Computed values

crystal, system, theory, remark, result
amorphous In-Zn oxide (In:Zn = 1:3), hydroxyl's O at interstitial H (charge +1), r2SCAN with half a core hole, such values missed their lab check; a learned potential made the glass; some sites include a lasting rearrangement of the glass, "site-averaged O K-edge NEXAFS centroid for the 6 atoms with a first coordination shell of 2 In and 1 Zn (528–548 eV window, 1 eV broadening, calibrated to the experimental peak position of ZnO) 539.94 eV; site-averaged O K-edge NEXAFS centroid for the 4 atoms with a first coordination shell of 1 In and 1 Zn (528–548 eV window, 1 eV broadening, calibrated to the experimental peak position of ZnO) 540.08 eV; site-averaged O K-edge NEXAFS centroid for the 8 atoms with a first coordination shell of 1 In and 2 Zn (528–548 eV window, 1 eV broadening, calibrated to the experimental peak position of ZnO) 539.93 eV; 12-site mean of the normalised first moment M_1/M_0 of the O K-edge XAS for absorbers bonded to 3 Zn (528–548 eV integration window, 1 eV broadening, calibrated against the measured ZnO peak) 540.17 eV; shift in the O K-edge absorption threshold from that of the same atom with no defect, average of 31 sites 1.95 eV; O K-edge absorption onset shift relative to the same atom without the defect, minimum over 31 sites 1.06 eV"
a-InGaZnO (In:Ga:Zn = 2:1:2), "random O atom, pristine", LAK with a full core hole on r2SCAN geometries, such values missed their lab check; a learned potential made the glass, "site-averaged O K-edge NEXAFS centroid for the 3 atoms with a first coordination shell of 2 In and 2 Ga (528–548 eV window, 1 eV broadening, calibrated to the experimental peak position of ZnO) 538.45 eV; site-averaged O K-edge XANES centroid for O coordinated by 2 In + 1 Ga + 1 Zn (5 sites, range 528–548 eV, broadening 1 eV, aligned to the experimental ZnO peak) 538.48 eV; site-averaged O K-edge NEXAFS centroid for the 8 atoms with a first coordination shell of 2 In and 2 Zn (528–548 eV window, 1 eV broadening, calibrated to the experimental peak position of ZnO) 538.34 eV; site-averaged O K-edge NEXAFS centroid for the 7 atoms with a first coordination shell of 3 In and 1 Zn (528–548 eV window, 1 eV broadening, calibrated to the experimental peak position of ZnO) 538.24 eV; site-averaged O K-edge XANES centroid for O coordinated by 1 In + 1 Ga + 1 Zn (6 sites, range 528–548 eV, broadening 1 eV, aligned to the experimental ZnO peak) 538.42 eV; site-averaged O K-edge XANES centroid for O coordinated by 1 In + 1 Ga + 2 Zn (3 sites, range 528–548 eV, broadening 1 eV, aligned to the experimental ZnO peak) 538.57 eV"